First-principles data

1. orthorhombic ordered PtGe0.5Si0.5 (Pmc2_1), neutral Pt-site vacancy (site 1 of 4), 32-atom host supercell: DFT-PBEsol density of states N(E) averaged over approximately EF ± 0.4 eV 0.267 states/eV per atom
2. (11-20) rhombohedral Co3Ni surface (R-3m), t_film = 4.9 Å: DFT-PBEsol density of states N(E) averaged over approximately EF ± 0.2 eV 1.169 states/eV per atom, spin polarisation near the Fermi level -72.07 %, maximum local spin moment 1.888 μB
3. monoclinic ordered Ba1.5Sr0.5MgSi2O7 (Cm): DFT (r2SCAN) (remark: doubtful) hole effective mass (harmonic mean over directions) 3.597 m0
4. trigonal Hf2CrB6 (P-31m), Zr replacing Hf, substitution level 1/6: DFT (r2SCAN) cell parameter a 5.351 Å, c-axis length 3.403 Å, average bond length at the dopant site (12 nearest neighbors) 2.483 Å, atomic volume change ΔΩ/Ω0 0.504 %
5. trigonal HfTiPtS6 (P3m1), neutral interstitial Pt, 36-atom host supercell: HSE06+D3 computed largest spacing between adjacent energy levels near the Fermi level 0.594 eV, computed highest occupied to lowest unoccupied eigenvalue gap 0.594 eV
6. monoclinic LuHOSe (P2_1/m): hybrid DFT (HSE06) computed lowest direct bandgap 3.793 eV
7. (010) monoclinic ordered Hg0.25Zn0.75S0.25Se0.75 surface (Cm), t_film = 10.0 Å: PET-MAD-S 1.6 (machine-learned potential) specific surface energy 0.37 J/m²
8. trigonal In3PAs2 (P3m1), neutral In-site vacancy (site 3 of 6), 48-site supercell, all Δμ = 0 relative to the elemental phases: DFT-PBEsol (remark: doubtful) ΔEf 3.07 eV
9. Pt3AuAs8 (R-3), neutral As vacancy (next to 1 As, 1 Au and 2 Pt), 24-atom cell, from the pure elements: DFT (LDA) (remark: doubtful: it includes the strain energy of another functional's geometry) ΔEf 2.29 eV
10. trigonal Ti23SbAl8C16 (P3m1): DFT (r2SCAN) cell parameter a 6.150 Å, c-axis length 18.68 Å
11. (001) orthorhombic WCr surface (Imma), t_film = 12.8 Å: HISS+SOC computed band gap 0.00 eV
12. (110) orthorhombic Sn2OFBr surface (Cmme), t_film = 7.7 Å: DFT (LDA) EA 3.47 eV
13. AlB2N2P (I-4m2), (100) surface, 8.9 Å film: HISS EA 3.32 eV
14. (100) monoclinic Pd4AuSn surface (C2/m), t_film = 4.2 Å: hybrid DFT (HSE06) density of states N(E) averaged over approximately EF ± 0.2 eV 0.557 states/eV per atom
15. monoclinic Cs2NiP2S6 (P2_1/c), Ba replacing Cs, substitution level 1/8: DFT-PBEsol computed highest occupied to lowest unoccupied eigenvalue gap 0.000 eV
16. Fe3Ir (Pmmn): DFT-PBEsol (remark: doubtful) density of states N(E) averaged over approximately EF ± 0.2 eV 1.261 states/eV per atom, Hill shear modulus 173.0 GPa, modulus of elasticity (Hill average) 417.2 GPa, maximum local spin moment 1.032 μB, Poisson's ratio (Voigt–Reuss–Hill average) 0.205, longitudinal sound speed in the polycrystalline material 5.867 km s⁻¹